Calculated properties

With PBE+D3, we obtain for Sn₂Ge₂S₅Se₃ [Cm] (remark: doubtful: it includes the strain energy of another functional's geometry) an energy relative to the composition-weighted average of Sn₄S₅Se₃ and Ge₄S₅Se₃ in their Cm forms of 9.442 meV atom⁻¹.